Calculated properties

- LiAlGeS₄ (#82), (110) surface: r²SCAN surface energy 0.64 J/m2
- NaBaScSi₂O₇ (#11): r²SCAN calculated band gap 5.37 eV
- MgAgAs-type HfNiSn, (110) surface, NM calculation: r2SCAN+rVV10 surface energy 2.35 J/m2
- Mg₄HgS₅ (#160), (112̄3) surface: r²SCAN surface energy 0.67 J/m2